NH2NH/Rh(111) (methylcyclopentadienyl precoverage 1.9 nm⁻²) (1.57 nm² surface supercell) was studied in rev-vdW-DF2 (remark: this method missed its lab check on clean surfaces), where its formation energy (against NH3(g) and H2(g)) equals 0.83 eV. Within r²SCAN, interstitial H atom in the vicinity of the a-HfO2/a-In2O3 interface (amorphous In2O3 layer, 3.2 Å away from interface 1, bonded to 1 oxygen when the charge is +1 and to 1 indium when it is -1, Fermi level at the top of the valence band of amorphous In2O3, with respect to H2 molecules) (remark: one site in one model; not checked against measurements) is found to have a formation energy (charge +1) of -2.47 eV. Within rev-vdW-DF2, SiFN(CH3)2* on TiSi2(131) (C54 phase, Si/Ti termination, cell with a < b < c) (remark: this method missed its lab check) is found to have a formation energy (against CH4(g), NH3(g), SiH4(g), HF(g) and H2(g)) of -1.63 eV. O_i in a-In-Ga-Zn-O (In:Ga:Zn = 1:3:6) (at a site where it rests at charge 0 as a peroxide ion, with O bonded to Ga at 1.92 Å, Zn at 2.02 Å, and O bonded to Zn at 2.05 Å, Zn at 2.06 Å, In at 2.65 Å, Fermi level at the conduction band minimum, against ½O2) was studied in r²SCAN (remark: a learned potential made the glass; not checked against measurements, and a related check on crystals missed; one site in one model; a lower form exists), where its formation energy (charge -2) equals -0.87 eV.